Mo$_{5}$Nb$_{2}$Ta(100) slab (I4/mmm), slab thickness = 11.2 Å
functional: HSE12s
work function: 4.55 eV

LaMg$_{2}$Sn$_{2}$Zn$_{2}$, (11$\bar{2}$0)-oriented slab, slab thickness of about 9 Å, indexed in the ordered cell, Mg atoms nearest the surface replaced with Li
functional: DFT-HSE06
work function: 3.72 eV

Al$_{3}$CuTi$_{4}$(11$\bar{2}$0) slab (R3m), slab thickness = 4.3 Å
functional: HSE03
work function: 3.76 eV

MnTa$_{2}$W(110) slab (Fm$\bar{3}$m), slab thickness = 6.6 Å
functional: DFT-r2SCAN
remark: doubtful
work function: 4.80 eV